Computed values

crystal; symmetry; system; theory; remark; result
tetragonal hafnium antimonide Hf2Sb; P4/nmm, No. 129; neutral vacant Hf site (Va_Hf), Hf-rich chemical potentials; DFT-PBEsol; -; formation energy 1.01 eV
BaPdPtIn2; P4/nmm; -; DFT-r2SCAN; -; calculated band gap 0.00 eV
Cu2InGaSe4; Pmn21; (010) surface; DFT-r2SCAN; -; surface energy 0.19 J/m2
K3Pd8Hg; R3m; -; DFT-r2SCAN; -; volume 19.8 Å³/atom
rhombohedral lead technetium oxide PbTcO3; R-3c, No. 167; -; DFT-r2SCAN; -; "largest atomic moment 1.53 μB; magnetisation 0.00 T; lead of parallel spins over the best other order -316 meV per magnetic atom"
Li4PtAg4Sn3; P3m1; -; DFT-r2SCAN; -; formation energy -0.34 eV/atom
monoclinic bismuth telluride Bi5Te6; Cm, No. 8; spin polarization neglected; r2SCAN+rVV10; -; calculated band gap 0.69 eV
tetragonal zircon BiVO4; -; -; G0W0 with the Bethe-Salpeter equation (from r2SCAN); -; "calculated optical gap by G0W0 and the Bethe-Salpeter equation 3.69 eV; energy of the lowest direct exciton by G0W0 and the Bethe-Salpeter equation 3.70 eV; calculated binding energy of the exciton that the optical gap counts 0.46 eV"
monoclinic Os1 Re1 Si3 W1 Zr3; Pm, No. 6; (110) surface plane; DFT-r2SCAN; -; surface energy 2.68 J/m2
Ti4Co7Si4; C2/c; -; DFT-r2SCAN; -; bulk modulus 208 GPa
rhombohedral indium nitride In5N4; R3m, No. 160; -; r2SCAN+rVV10; -; magnetic moment 0.00 μB/atom
tetragonal As2 In3 Li1 Te2; P-4m2, No. 115; -; r2SCAN+rVV10; -; magnetic moment 0.00 μB/atom
hexagonal ordered MgSe0.75S0.25; P-6m2, No. 187; -; r2SCAN+rVV10; -; formation energy -1.50 eV/atom
cubic Bi4 S12 Si3; I-43d, No. 220; -; r2SCAN+rVV10; -; "density 4.65 g/cm³; cohesive energy 3.68 eV/atom"
monoclinic S1 Se2; C2, No. 5; -; HSE06 with spin-orbit coupling; -; "excess of the least direct gap over the band gap by HSE06 with spin-orbit coupling 0.20 eV; narrowing of HSE06's band gap by spin-orbit coupling 0.02 eV"
rhombohedral nickel iridium oxide Ni29Ir2O32; R-3m, No. 166; -; r2SCAN+U; -; "shear modulus 97 GPa; Young's modulus 250 GPa"
tetragonal Hg2 Se2 Te1 Zn1; I-4m2, No. 119; -; r2SCAN+rVV10; -; "density 7.33 g/cm³; energy above competing phases 45 meV/atom; cohesive energy 2.22 eV/atom"
orthorhombic zirconium molybdenum carbide Zr2Mo3C5; Cmcm, No. 63; (312) surface plane; DFT-r2SCAN; -; surface energy 2.49 J/m2
trigonal lithium tin fluoride Li2SnF6; P-31m, No. 162; (10-10) surface plane, against: Si; r2SCAN+rVV10; -; "semilocal ionisation energy 9.38 eV; semilocal electron affinity 3.08 eV"
SnTe; Pm-3m; (310) surface; r2SCAN+rVV10; perhaps lowered by a distortion; surface energy 0.16 J/m2
Fe3Al2Si4; Cmcm; (110) surface, no spin; DFT-r2SCAN; -; work function 4.68 eV
monoclinic C3 N6 Y2; C2/m, No. 12; -; DD-RSH-CAM with spin-orbit coupling; -; calculated excess of the least direct gap over the band gap by DD-RSH-CAM 0.22 eV
hexagonal yttrium hafnium nitride Y3Hf2N5; P6_3/mmc, No. 194; -; DFT-r2SCAN; -; volume 13.4 Å³/atom
tetragonal Mg-In compound MgIn2; I4_1/amd, No. 141; spin polarization neglected; r2SCAN+rVV10; -; formation energy -0.09 eV/atom